{"compound": "Fe3Se4", "space_group": "I41", "method": "r²SCAN", "energy offset ΔE to the next same-spin valence band [eV]": 0.09}